DFT results

formula; system; theory; remark; result
gaseous RuH(CH3)(PF3)4; -; ωB97X-D3(BJ); -; net dipole moment 0.22 D
a-In-Zn-O (cation ratio In:Zn = 1:1); "O atom (of a hydroxyl; neighbours In at 2.17 Å (which has 5 O), Zn at 2.18 Å (5 O), In at 2.36 Å (5 O); H at 0.985 Å; 0.98 Å from the defect) at interstitial H (charge -1; as a hydroxyl; nearest metals Zn at 2.5 Å, Zn at 2.5 Å, In at 2.6 Å, In at 2.9 Å and In at 3.1 Å)"; r2SCAN; "such values missed their lab check; a learned potential made the glass; it may ionize in a larger cell; metals trap two of the electrons, and in HSE06 such forms are almost never as stable as charge +1; includes a lasting rearrangement of the glass"; "NQCC C_Q for ¹⁷O -4.89 MHz; quadrupole asymmetry parameter η 0.36"
beta-gallium(III) oxide; point defect Re_Ga, charge +3, spin 1/2, on the Ga site with 6 O at a mean 2.00 Å, about Cs symmetry, nucleus: Ga with 4 O at 1.81 to 1.94 Å, 3.53 Å from the atom with the most spin, mean of 2 alike; r2SCAN on HSE06 geometries; "the isotropic part lacks core polarization; in a test radical the isotropic part was over 25% off the all-electron value"; "⁶⁹Ga isotropic hyperfine coupling 12.1 MHz; axial hyperfine coupling constant b of ⁶⁹Ga (with A∥ = a + 2b) 1.03 MHz"
bare alpha-Al2O3 (0001); "F atom (in F3S; bonded to S; F-S 1.60 Å) of reacted SF4 (split into F3S (on O) and F (on Al)), surface concentration Γ = 0.73 nm⁻²"; HSE06 ΔSCF on r2SCAN+rVV10 geometries; "its lab check passed, but had no case like this; other products may be lower"; F 1s core-level binding energy (CLBE, from the surface's pre-adsorption vacuum level, aligned to one measured peak) 692.07 eV
MoSi2(112) surface reaction Si2Cl6* → SiCl2SiCl3* + Cl* (tetragonal structure, Si-terminated slab, 16.9 at./nm² of preadsorbed Si); slab area 1.24 × 10⁻¹⁴ cm² per cell; optB88-vdW//rev-vdW-DF2; "the same calculation in rev-vdW-DF2 missed its lab check on clean surfaces' barriers; the layer has a lower arrangement that the search missed; the surface itself rearranges; counts from the reactant's rearranged layer; DFT didn't follow the whole path"; ETS − E(gas-phase reactant) -0.56 eV
anatase TiO2 with 1 B for Ti and 1 F for O in 16 formula units; lowest arrangement found, stress-free, space group P1; r2SCAN+rVV10; not checked against measurements; "effective number of nearest neighbors around B 3; maximum displacement of boron atoms from their ideal sites 1.11 Å; maximum displacement of oxygen atoms from their ideal sites 0.43 Å; maximum displacement of fluorine atoms from their ideal sites 0.31 Å"
GaN(10-10), with one OH on each top Ga and one H on each top N; etch step *Ga + *OH + HF(g) + NH3(g) → *Ga-F + H2O(g) + NH3(g) (HF turning OH into H2O, with NH3 as the proton's relay), 0.99 nm² cell; RPBE//r2SCAN+rVV10; not checked against measurements; "co-adsorption energy of the two reactant molecules (negative if bound) -0.53 eV; relative energy of the separated products (separated reactants = 0) -0.33 eV; ΔE on going from isolated reactants to isolated products at the preferred site among those tested -0.33 eV; reaction energy ΔEr (free reactants to adsorbed products, desorption excluded) -0.35 eV; energy required to desorb both gaseous products 0.02 eV"
amorphous indium gallium zinc oxide with an atomic ratio of In:Ga:Zn = 2:3:1; "Zn atom (bonded to 4 O; 3.89 Å from the defect) at interstitial H (charge -1; as a hydroxyl; nearest metals In at 2.6 Å, In at 2.7 Å, In at 2.7 Å, In at 2.8 Å and In at 2.9 Å)"; r2SCAN; "not checked against measurements; a learned potential made the glass; it may ionize in a larger cell; metals trap two of the electrons, and in HSE06 such forms are almost never as stable as charge +1; includes a lasting rearrangement of the glass; without the cell's charged background, about 0.2 eV higher per unit of positive charge; with the core hole its sign may differ"; "Zn 1s XPS binding energy shift (initial-state approximation) referenced to the mean of all Zn sites in the defect-free film 0.12 eV; initial-state Zn 1s core-level binding energy shift relative to the same atom in the defect-free structure 0.09 eV"
amorphous indium gallium zinc oxide with an atomic ratio of In:Ga:Zn = 1:3:6; O atom (neighbours Ga at 1.81 Å (which has 4 O), Zn at 1.96 Å (5 O), In at 2.11 Å (6 O)), pristine structure from quench run 6; LAK ΔSCF on r2SCAN geometries; "not checked against measurements; a learned potential made the glass"; EB(O 1s) − ⟨EB(O 1s, defect-free film)⟩ -0.34 eV
Ge–Ge bond oxidation in Ge(GeH3)2(OH)-GeH3 (a germanium cluster model) by H2O2 in aqueous solution; 3 extra explicit waters, c(etchant) = 1 mol/L, oxidation in one step; r2SCAN-D4/SMD//B3LYP-D4; "this method missed its lab check; another saddle is lower in this method; ωB97M-V's barriers for Ge and SiGe are far above those from measured etch rates"; "maximum Gibbs energy rise from the reactants or any minimum to a later transition state at 25 °C 110.8 kJ mol⁻¹; log10 of the pseudo-first-order Eyring rate constant per bond in s⁻¹ at 25 °C and 1 mol/L etchant -6.6"
a-InGaZnO4 terminated by OH at an areal density of 6.9 nm⁻²; band of the Zr-Cl stretch of Cl bonded to Zr (one mode per cell) at the reacting site after the step O-ZrCl3* + H2O → O-ZrCl2(OH)* + HCl (earlier: ZrCl4 binds at O-H and loses Cl as HCl), computational cell 1.2 nm² in area; r2SCAN+rVV10; "such values missed their lab check in r2SCAN+rVV10; one small patch, and a learned potential made the glass; other bonds also changed, which the equation doesn't show; the product may have lower forms"; "vibrational frequency in the harmonic approximation 399 cm-1; ω_harm (D in place of H) 397 cm-1"
V_O defect in the interface region of a-HfO2 on a-Al2O3; with the Fermi level at the a-HfO2 VBM and O2 molecules as reference state, 4.1 Å into a-Al2O3 from interface 1, 3 aluminum neighbors; HISS; "one site in one model; not converged with the cell's size; not checked against measurements"; formation energy of the +1 charge state 2.86 eV